| Compound | Case | Method | Remark | Energy referenced to the AbC AcB stacking order [meV per unit cell] | Spacing of the atomic planes bounding the van der Waals gap [Å] | Potential step (top vacuum minus bottom vacuum) [mV] |
|---|---|---|---|---|---|---|
| AbC/CbA-stacked ZrSSe over SnSe₂ (Se, Zr and S planes from the bottom up) | stacking notation starts at the bottom, capitals mark anions, common in-plane lattice imposed on the layers | LDA | not checked against measurements | 59.49 | 3.501 | -38.3 |